DFT results

Q: What does PBE0-D3(BJ)//ωB97X-D3(BJ) give for the gas-phase ion-pair formation e⁻ + ZrCl2(OMe)2 → ZrCl2(OMe)⁺ + OCH3⁻ + e⁻ (remark: not checked against measurements)?
A: The E_th (thermochemical, 0 K) is 10.49 eV.

Q: What does ωB97M-V//ωB97X-D3(BJ) give for gaseous Mo(NtBu)F (name: (tert-butylimido)fluoromolybdenum)?
A: The ground-state multiplicity is 4.

Task: estimate the PBEsol (partly with r²SCAN force constants) + T-matrix and Boltzmann transport result for a F-for-O substitution in ZnInGaO4 (indium gallium zinc oxide) (R3m) (ordered cell, site: O (nearest neighbors 1 Ga, 3 Zn), charge state: +1, defect conc.: 1e20 cm^-3, carrier scattering excluded) (remark: the same calculation in r2SCAN missed its lab check on dopants that give free carriers; the defect's scattering is probably a little low; the real, disordered material conducts heat much less well).
Answer: mean phonon relaxation rate due to defect scattering at 0.5 THz 0.015 ns⁻¹, mean phonon relaxation rate due to defect scattering at 1 THz 0.33 ns⁻¹, mean phonon relaxation rate due to defect scattering at 1.5 THz 3.5 ns⁻¹, mean phonon relaxation rate due to defect scattering at 2 THz 61 ns⁻¹, mean phonon relaxation rate due to defect scattering at 3 THz 32 ns⁻¹ and mean phonon relaxation rate due to defect scattering at 4 THz 42 ns⁻¹

Task: estimate the LC-ωPBE result for a near-interface Ge dangling bond with two Si and one Ge back-bonds at SiO2 on strain-relaxed Si0.5Ge0.5(001) (0.9 Å into the Si0.5Ge0.5 from interface 1, total charge 0, reaction: Ge• + HF → Ge-F + H) (remark: one path at one site in one model; the released atom ends up bonded, not free; the products have a lower arrangement; not checked against measurements).
Answer: reverse activation energy 1.17 eV and ΔE_rxn 0.45 eV

Task: estimate the rev-vdW-DF2 result for the band of the C-H stretch of CH3 bonded to N (the higher in wavenumber of 2 such; 2 modes per cell) at the reacting site before the step NMe2* + H* → HNMe2 (earlier: HNMe2 dissociates at a bond to H) on bare Ru(0001) surface (1.0 nm² surface cell) (remark: not checked against measurements).
Answer: IR intensity per cell with the field normal to the surface 45 km/mol

Task: estimate the DFT-PBEsol result for an isolated ruthenium adatom on a two-layer pseudomorphic ruthenium film on the (111) surface of iridium (remark: the same calculation in r2SCAN+rVV10 missed its lab check on metal adatoms; the added element's arrangement is assumed).
Answer: adsorption energy relative to the free atom (negative = bound) -6.468 eV

Q: What does TASK on r²SCAN geometries give for 3C-SiC (F-43m) with In on 6.25% of the Si sites (3.0×10²¹ cm⁻³) (periodic array of neutral dopants, at the undoped r2SCAN lattice, no spin-orbit coupling) (remark: the same calculation in HSE06 missed its lab check)?
A: The calculated doping-induced band gap change between the host-like band edges is -0.036 eV.

Task: estimate the LDA on r²SCAN+rVV10 geometries result for a Wulff-shaped particle of cubic (Fm-3m) ZrO2 (bare, from bulk and surface energies alone) (remark: the same calculation in r2SCAN+rVV10 missed its lab check; rests on films that keep their phase only while their symmetry is held).
Answer: equivalent sphere diameter below which it is more stable than the monoclinic (P21/c) phase (at that phase's density) 2.3 nm

Q: What does transition-state theory on optB88-vdW//r²SCAN+rVV10 give for Mo(CO)6 adsorbed on a full inhibitor layer of hexafluoroacetylacetone (enol) (bound by Hhfac + OH* → C5HO2F6* + H2O; 2.7 per nm²), less one molecule per cell, on a-Al2O3 with a surface OH coverage of 7.2 per nm² (surface cell area 1.11 nm²) (remark: not checked against measurements; one patch of a glass that a learned potential made; the slab has a lower form; with estimated vibrations)?
A: The activation energy for molecular desorption from the Arrhenius equation at 250 °C is 0.59 eV, the log10(k_des/s⁻¹) for molecular desorption at 150 °C is 9.3, the log10(k_des/s⁻¹) for molecular desorption at 250 °C is 10.7 and the log10(k_des/s⁻¹) for molecular desorption at 350 °C is 11.6.

Q: What does optB88-vdW//rev-vdW-DF2 give for the reaction Ti(CH3)2Cp2(g) + 3 Al(CH3)3(g) + 13/2 H2(g) → Al3Ti(s) + 2 CpH(g) + 11 CH4(g) (remark: this method missed its lab check, putting depositions too far uphill)?
A: The reaction energy (electronic) is -6.41 eV, the Gibbs reaction energy at 200 °C, all gases at 1 bar each is -6.27 eV, the Gibbs reaction energy at 300 °C, all gases at 1 bar each is -6.44 eV and the Gibbs reaction energy at 400 °C, all gases at 1 bar each is -6.57 eV.

Task: estimate the PBE0-D3(BJ)//ωB97X-D3(BJ) result for the gas-phase dissociative ionization e⁻ + GeH3(iPr) → GeH3 + iPr⁺ + 2 e⁻ (remark: not checked against measurements).
Answer: E_th (thermochemical, 0 K) 10.27 eV

Task: estimate the DFT-r2SCAN result for a Si–S defect pair (Si_As–S_As) in zinc-blende gallium arsenide (F-43m) (charge 0, Cs symmetry, local vibrational mode: the 2nd highest of 3).
Answer: mode kinetic energy fraction on the defect Si 0.79, kinetic energy fraction of the mode localised on the largest contributor of the 3 Ga neighbours at 2.37 Å from the defect Si 0.10, kinetic energy fraction of the mode localized on the 2nd largest contributor of the 3 Ga neighbors at 2.37 Å from the defect Si 0.04, squared amplitude of the normalised mass-weighted eigenvector on a Ga atom 2.37 Å from the defect Si, 3rd largest of 3 such values 0.04 and displacement angle θ relative to ⟨100⟩ (defect Si) 18 deg

Q: What does HSE06-D3(BJ) on r²SCAN+rVV10 geometries give for atomic neon (one atom) on free-standing pristine ML 1H-MoSe2 (in its well within the opening)?
A: The calculated electronic bandgap at the Gamma point (periodic sheet, 81 atoms) is 1.23 eV.

Q: What does rev-vdW-DF2//r²SCAN+rVV10 give for initially clean Al(111) after adsorption of 3.6 O atoms per nm² (0.83 nm² supercell) (remark: r2SCAN+rVV10 missed its lab check on level shifts)?
A: The WF is 4.21 eV and the Φ(modified) − Φ(unmodified) is -0.03 eV.

Task: estimate the r²SCAN+rVV10 result for an F atom (bonded to Mo; F-Mo 1.84 Å) of intact adsorbed MoF6 on O/TiN(111) (1 ML in bulk-continuation N sites, 1/3 of the O present as OH) (adsorbate coverage of 1.08 per nm²) (remark: an idealized termination; may be in another magnetic state; a bond of the surface opens).
Answer: height h above the top non-H atom of the adsorbate-free slab 3.5 Å

Task: estimate the scalar-relativistic Hartree-Fock result for an isolated neutral Ca–Co atom pair (lowest state found, E(AB) − E(A) − E(B)) (remark: not checked against measurements).
Answer: pair potential V(r) at r = 1.1 Å 44.02 eV, pair potential V(r) at r = 1.2 Å 29.92 eV, pair potential V(r) at r = 1.3 Å 21.27 eV, pair potential V(r) at r = 1.4 Å 15.71 eV, pair potential V(r) at r = 1.5 Å 11.88 eV and pair potential V(r) at r = 1.6 Å 9.287 eV

Q: What does r²SCAN+rVV10 give for the reaction O-H* + SiMe2Cl2 → O-SiMe2Cl* + HCl (SiMe2Cl2 = dichlorodimethylsilane) on a-SiO2 with a surface OH coverage of 4.1 per nm² (surface cell area 1.45 nm²) (remark: one patch of a glass that a learned potential made; the reference surface relaxed to a lower form; the slab has a lower form)?
A: The d_TS(H–Cl) of the bond formed in the reaction is 2.37 Å, the d_TS(Si–O) of the bond formed in the reaction is 2.00 Å, the O–H separation at the saddle point for the bond that breaks is 1.00 Å, the Si–Cl separation at the saddle point for the bond that breaks is 2.30 Å, the lower bound on ν_imag of the transition state is 48 cm^-1 and the ZPE(TS) − ZPE(separated reactants) is 0.03 eV.

Q: What does ωB97M-V/SMD//B3LYP-D4 give for the aqueous cleavage of the Si-O bond of Si(OPO(OH)2)(OSiH3)2-OSiH3 (a cluster model of SiO2) by H3PO4 (associative pathway, 3 additional explicit waters, etchant concentration 1 mol/L) (remark: this method missed its lab check; the change with temperature is unreliable)?
A: The Δ‡G at 80 °C (greatest increase from the reactants or any preceding local minimum) is 50.0 kJ/mol, the log10 of the reaction rate per bond in 1/s from the Eyring equation at 80 °C with 1 M etchant is 5.5, the Δ‡G at 160 °C (greatest increase from the reactants or any preceding local minimum) is 69.4 kJ/mol and the log10 of the reaction rate per bond in 1/s from the Eyring equation at 160 °C with 1 M etchant is 4.6.

Q: What does r²SCAN on r²SCAN+rVV10 geometries give for a Br atom (bonded to Sb; one of 3 alike) of gaseous antimony tribromide (SbBr3) (molecule in vacuo)?
A: The ground-state partial charge on Br from Bader analysis is -0.45 e and the Bader charge of Br with the core hole (hole charge included) is 0.17 e.

Task: estimate the HSE06-D3(BJ)//r²SCAN+rVV10 result for the etch step CF3I(g) → CF3 (on 1 O and 1 Ti) + I (on 1 Ti) (CF3I breaking its C-I bond) on clean TiO2-terminated (001) surface of tetragonal SrTiO3 (1.21 nm² supercell) (remark: not checked against measurements).
Answer: ΔE_ads before reaction (negative if bound) -0.65 eV and E(product) − E(separated reactants) -2.81 eV

Task: estimate the rev-vdW-DF2 result for CH3CCH on the Si/Ti-terminated C54 TiSi2(131) surface (a < b < c setting).
Answer: shortest adsorbate-to-substrate C–Si bond distance 1.87 Å, shortest adsorbate-to-substrate C–Ti bond distance 2.41 Å, C–H bond length in the adsorbate 1.10 Å and maximum C–C bond distance in the adsorbate 1.51 Å

Q: What does r²SCAN+rVV10 give for Ru_1 on clean ZrN(100) (remark: the program warned about an electronic state)?
A: The d_TS(ad–Zr), shortest, lowest-barrier hop is 2.49 Å, the saddle-point height over the outermost atom of the clean surface, lowest-energy hopping path is 1.86 Å, the atoms-in-molecules (AIM) charge at the saddle point of the minimum-barrier hop is -0.63 e and the absolute Hirshfeld spin moment of the adatom at the saddle point of the easiest hop is 1.79 μB.

Task: estimate the DLPNO-CCSD(T)/CBS//B3LYP-D4 plus ωB97M-V/SMD solvation result for Si–C bond cleavage by HF in the low-k organosilicate cluster model SiF3-CH3 in aqueous solution (no further explicit waters, etchant at 1 mol/L, direct path with no adduct) (remark: this method missed its lab check; the change with temperature is unreliable).
Answer: log10 of the reaction rate per bond in 1/s from the Eyring equation at 80 °C with 1 M etchant -15.2

Q: What does LAK + Landauer transport give for the Si-decorated Σ7(321)/[-111] STGB in fcc-Rh (occupying Rh lattice sites, 1.23 solutes per nm²) (remark: the same calculation in r2SCAN missed its lab check on pure metals' clean boundaries; may not be converged)?
A: The segregation-induced change in GB specific resistance is -0.012 fΩ m², the RA product is 0.483 fΩ m², the mean probability of electron backscattering at the interface is 52.9 % and the Landauer conductance per unit area is 1.096 ×10¹⁵ S/m².

Q: What does HSE06 on r²SCAN geometries give for an In atom (bonded to 6 O; 2.93 Å from the defect) at interstitial H (charge -1; as a hydroxyl; nearest metals In at 2.6 Å, In at 2.8 Å, In at 2.9 Å, Ga at 3.0 Å and In at 3.1 Å) in amorphous indium gallium zinc oxide with an atomic ratio of In:Ga:Zn = 2:2:1 (remark: such values missed their lab check, which had only other elements; a learned potential made the glass; the structure isn't a minimum in HSE06; metals trap two of the electrons, and in HSE06 such forms are almost never as stable as charge +1; includes a lasting rearrangement of the glass)?
A: The ¹¹⁵In NMR quadrupolar coupling parameter C_Q is -292 MHz.

Task: estimate the rev-vdW-DF2 result for a single I atom bound to the Al termination of γ-TiAl(110).
Answer: shortest adsorbate-to-substrate I–Al bond distance 2.80 Å

Q: What does PBE0-D3(BJ)/SMD//B3LYP-D4 with 12 explicit outer waters give for the ionization of [Co(H2O)6]²⁺ in water to H⁺ and the conjugate base [Co(OH)(H2O)5]⁺ (remark: the same calculation in ωB97M-V/SMD missed its lab check; the method's mean absolute error on like measurements is 2.2 log units)?
A: The acid dissociation exponent at 25 °C is 5.7.

Q: What does rev-vdW-DF2 give for Ta(CH3)3Cl2* + Al(CH3)2Cl* → Ta(CH3)3Cl* + Al(CH3)2Cl2* on Al3Ta(110) (Al termination) (remark: this method missed its lab check; an adsorbed state has a lower form, perhaps behind a barrier; only an estimate, as no saddle converged; further bonds break past the saddle)?
A: The activation energy E_a (reference: reactants adsorbed separately) is 1.05 eV.

Task: estimate the DFT-r2SCAN result for Si3Ge (P-4m2) with a substitutional In concentration of 3.8×10²⁰/cm³ (1.04% of Si lattice sites) (ordered alloy, periodic array of neutral dopants, site beside 2 Si and 2 Ge, at the undoped r2SCAN lattice, site symmetry mm2, no spin-orbit coupling) (remark: not checked against measurements; another form is close in energy, and other methods may prefer it).
Answer: dopant-induced energy shift of the lowest-lying state split from the valence-band edge -0.376 eV, spectral weight of the lowest sublevel of the split valence band edge 9 %, ΔE on doping of the 2nd-lowest split VBM level 0.104 eV, weight of the second-lowest split VBM level in the spectral function 43 %, shift on doping of the third-lowest level into which the valence band edge splits 0.148 eV and spectral weight of the third-lowest level into which the valence band edge splits 40 %

Task: estimate the PBE0-D3(BJ) result for gaseous CI.
Answer: dipole moment μ 1.75 D, energy of the highest occupied molecular orbital -6.43 eV, calculated E_LUMO − E_HOMO 2.78 eV, ZPE correction to the electronic energy 3.9 kJ/mol, standard absolute molar entropy, 298 K 239 J/(mol K) and harmonic IR peak position of the most intense band 652 cm^-1

Task: estimate the TASK result for hydrogen interstitial close to the amorphous Al2O3/amorphous SiO2 interface (2.1 Å from interface 1 in a-Al2O3, bonded to 1 O for q = +1 and to 2 Al for q = -1) (remark: one site in one model; a metastable level in HSE06; its depth differs with its charge; the same calculation in HSE06 missed its lab check).
Answer: defect level (+1/0) above E_V of a-Al2O3 4.27 eV and defect level (0/-1) above E_V of a-Al2O3 1.05 eV

Q: What does scalar-relativistic r²SCAN give for an isolated pair of neutral Zn and As atoms (lowest electronic state found, spin-unrestricted)?
A: The N_α − N_β at R = 0.25 Å is 1, the N_α − N_β at R = 0.3 Å is 1, the N_α − N_β at R = 0.35 Å is 1, the N_α − N_β at R = 0.4 Å is 1, the N_α − N_β at R = 0.45 Å is 5 and the N_α − N_β at R = 0.5 Å is 1.